DFT results

Calculations on B32 LiGa with DFT (PBEsol) yield a bulk modulus B of 48 GPa.
Calculations on alpha-alane (aluminum trihydride) (at a pressure of 5 GPa) with DFT (PBEsol) yield a bulk modulus B of 62 GPa. In experiments on AlH3 (R-3c) at ambient pressure, the bulk modulus is 40 GPa.
Calculations on ordered Ga0.5Al0.5N in P3m1 (biaxially strained by -1% in the (11-20) plane) with DFT (PBEsol) yield a bulk modulus B of 207 GPa.
With DFT (PBEsol), we obtain for half-Heusler TaFeSb in F-43m a bulk modulus B of 193 GPa.
Calculations on HfWC in P3m1 with PET-MAD-S 1.6 (machine-learned potential) yield a bulk modulus B of 234 GPa.
Calculations on Hf2VN3 in P-3m1 with PET-MAD-S 1.6 (machine-learned potential) yield a bulk modulus B of 247 GPa.
With PET-OMAD-S (machine-learned potential), we obtain for zinc-blende AlP in F-43m a bulk modulus B of 83 GPa. In the lab, AlP (F-43m) shows a bulk modulus of 95 GPa.
Calculations on Ti2RuAl in P4/mmm with MACE-MPA-0 (machine-learned potential) yield a bulk modulus B of 126 GPa.